DFT results

## Pd$_3$RhSb$_2$ (Ibam, No. 72)
r²SCAN results
Sb 5p orbital occupancy per atom: 3.2
mean energy of the filled antimony 5p states measured from the Fermi level: -4.55 eV

## Ba3Mg4 (I4/mmm)
r²SCAN results
Ba 5p orbital occupancy per atom: 6.0
mean energy of the filled barium 5p states measured from the Fermi level: -14.52 eV

## Ag$_4$AlIn$_3$Sr$_2$ (P$\bar{4}$m2, No. 115)
r²SCAN results
Al 3p orbital occupancy per atom: 2.5
mean energy of the filled aluminum 3p states measured from the Fermi level: -2.45 eV

## CaPd6Sb (P4/mmm)
r²SCAN results
Pd 4d orbital occupancy per atom: 9.4
mean energy of the filled palladium 4d states measured from the Fermi level: -2.55 eV
Sb 5s orbital occupancy per atom: 1.6
mean energy of the filled antimony 5s states measured from the Fermi level: -9.72 eV
Sb 5p orbital occupancy per atom: 3.0
mean energy of the filled antimony 5p states measured from the Fermi level: -4.99 eV

## Ca2Cu4InSn3 (P-4m2)
r²SCAN results
Cu 3d orbital occupancy per atom: 9.8
mean energy of the filled copper 3d states measured from the Fermi level: -3.27 eV
In 5s orbital occupancy per atom: 1.3
mean energy of the filled indium 5s states measured from the Fermi level: -5.73 eV
In 5p orbital occupancy per atom: 2.5
mean energy of the filled indium 5p states measured from the Fermi level: -3.13 eV

## AcBaGa$_3$O$_7$ (Cmm2, No. 35)
r²SCAN results
Ac 6d orbital occupancy per atom: 1.0
Ac 6d-band center vs. VBM (occupied states): -2.01 eV
Ac 5f orbital occupancy per atom: 0.4
Ac 5f-band center vs. VBM (occupied states): -1.72 eV
O 2p orbital occupancy per atom: 5.0
O 2p-band center vs. VBM (occupied states): -1.59 eV

## F$_8$La$_2$Sn (C2/m, No. 12)
r²SCAN results
La 5d orbital occupancy per atom: 0.9
La 5d-band center vs. VBM (occupied states): -4.30 eV
La 4f orbital occupancy per atom: 0.2
La 4f-band center vs. VBM (occupied states): -3.54 eV
Sn 5s orbital occupancy per atom: 1.9
Sn 5s-band center vs. VBM (occupied states): -2.97 eV

## C$_{28}$H$_{30}$N$_4$O$_2$S$_2$ (P$\bar{1}$, No. 2)
r²SCAN+rVV10 results
C 2p orbital occupancy per atom: 2.7
C 2p-band center vs. VBM (occupied states): -5.48 eV
H 1s orbital occupancy per atom: 0.7
H 1s-band center vs. VBM (occupied states): -5.96 eV
O 2p orbital occupancy per atom: 4.7
O 2p-band center vs. VBM (occupied states): -3.71 eV

## C5H8IN3 (P21/c)
r²SCAN+rVV10 results
C 2p orbital occupancy per atom: 2.6
C 2p-band center vs. VBM (occupied states): -6.09 eV
H 1s orbital occupancy per atom: 0.6
H 1s-band center vs. VBM (occupied states): -6.69 eV
N 2p orbital occupancy per atom: 3.3
N 2p-band center vs. VBM (occupied states): -5.42 eV

## CrCo4Ni (P4/mmm)
r²SCAN results
Cr 3d orbital occupancy per atom: 5.3
mean energy of the filled chromium 3d states measured from the Fermi level: -2.18 eV
Co 3d orbital occupancy per atom: 7.7
mean energy of the filled cobalt 3d states measured from the Fermi level: -2.91 eV
Ni 3d orbital occupancy per atom: 8.8
mean energy of the filled nickel 3d states measured from the Fermi level: -2.44 eV

## Ba2Cu3CmO6 (P4/mmm)
r²SCAN+U results
Cm 5f orbital occupancy per atom: 7.1
centre of the filled Cm 5f band with respect to the valence band maximum: -1.28 eV
O 2p orbital occupancy per atom: 5.2
O 2p-band center vs. VBM (occupied states): -2.86 eV

## CsF$_6$KPu (P$\bar{3}$1c, No. 163)
r²SCAN+U results
Pu 5f orbital occupancy per atom: 4.6
Pu 5f-band center vs. VBM (occupied states): -1.15 eV
F 2p orbital occupancy per atom: 5.6
F 2p-band center vs. VBM (occupied states): -2.95 eV

## Li$_3$O$_4$P (Pnma, No. 62)
r²SCAN results
P 3p orbital occupancy per atom: 1.1
P 3p-band center vs. VBM (occupied states): -4.57 eV
O 2p orbital occupancy per atom: 5.2
O 2p-band center vs. VBM (occupied states): -2.22 eV

## La$_3$O$_3$Sb (C2/m, No. 12)
r²SCAN results
Sb 5p orbital occupancy per atom: 3.9
Sb 5p-band center vs. VBM (occupied states): -1.67 eV
O 2p orbital occupancy per atom: 4.7
O 2p-band center vs. VBM (occupied states): -4.58 eV

## La2NbPt3Ge4 (P-4m2)
r²SCAN results
Pt 5d orbital occupancy per atom: 8.9
mean energy of the filled platinum 5d states measured from the Fermi level: -3.95 eV
Ge 4s orbital occupancy per atom: 1.4
mean energy of the filled germanium 4s states measured from the Fermi level: -9.12 eV
Ge 4p orbital occupancy per atom: 2.8
mean energy of the filled germanium 4p states measured from the Fermi level: -3.51 eV

## Cu$_2$Pd$_5$SbSr$_2$ (P4/mbm, No. 127)
r²SCAN results
Sb 5p orbital occupancy per atom: 3.7
mean energy of the filled antimony 5p states measured from the Fermi level: -3.26 eV

## CV$_2$Zn (R3m, No. 160)
r²SCAN results
V 3d orbital occupancy per atom: 4.0
mean energy of the filled vanadium 3d states measured from the Fermi level: -2.34 eV
Zn 3d orbital occupancy per atom: 9.9
mean energy of the filled zinc 3d states measured from the Fermi level: -6.93 eV
C 2p orbital occupancy per atom: 3.3
mean energy of the filled carbon 2p states measured from the Fermi level: -4.57 eV

## B$_7$INi$_3$O$_{13}$ (F$\bar{4}$3c, No. 219)
r²SCAN+U results
Ni 3d orbital occupancy per atom: 8.2
Ni 3d-band center vs. VBM (occupied states): -2.67 eV
B 2p orbital occupancy per atom: 1.1
B 2p-band center vs. VBM (occupied states): -5.79 eV
O 2p orbital occupancy per atom: 5.0
O 2p-band center vs. VBM (occupied states): -3.62 eV

## CaMgPt (Pnma, No. 62)
r²SCAN results
Pt 5d orbital occupancy per atom: 9.6
mean energy of the filled platinum 5d states measured from the Fermi level: -3.11 eV

## Al$_2$NiPt$_2$ZnZr$_3$ (Amm2, No. 38)
r²SCAN results
Zn 3d orbital occupancy per atom: 9.9
mean energy of the filled zinc 3d states measured from the Fermi level: -7.21 eV
Al 3p orbital occupancy per atom: 2.5
mean energy of the filled aluminum 3p states measured from the Fermi level: -3.09 eV

## Mo$_3$Se$_8$W (P$\bar{6}$m2, No. 187)
r²SCAN+rVV10 results
W 5d orbital occupancy per atom: 5.0
W 5d-band center vs. VBM (occupied states): -3.14 eV
Mo 4d orbital occupancy per atom: 5.2
Mo 4d-band center vs. VBM (occupied states): -3.04 eV
Se 4p orbital occupancy per atom: 4.2
Se 4p-band center vs. VBM (occupied states): -3.60 eV

## RbYSiO4 (P21/m)
r²SCAN results
Rb 4p orbital occupancy per atom: 6.0
Rb 4p-band center vs. VBM (occupied states): -8.80 eV
Y 4d orbital occupancy per atom: 1.2
Y 4d-band center vs. VBM (occupied states): -2.48 eV
Si 3p orbital occupancy per atom: 0.9
Si 3p-band center vs. VBM (occupied states): -3.49 eV

## F$_2$OSn$_2$ (C2/m, No. 12)
r²SCAN+rVV10 results
F 2p orbital occupancy per atom: 5.6
F 2p-band center vs. VBM (occupied states): -4.99 eV

## B$_3$CrFe (Cmcm, No. 63)
r²SCAN results
Cr 3d orbital occupancy per atom: 5.1
mean energy of the filled chromium 3d states measured from the Fermi level: -2.93 eV
Fe 3d orbital occupancy per atom: 6.7
mean energy of the filled iron 3d states measured from the Fermi level: -3.01 eV
B 2p orbital occupancy per atom: 2.6
mean energy of the filled boron 2p states measured from the Fermi level: -5.97 eV